First-principles data

crystal; space group; system; functional; density of states within about 0.2 eV of the Fermi level [states/eV per atom]
V-Ir compound VIr5; P4/mmm, #123; in the unit cell of VPt5; TM; 0.947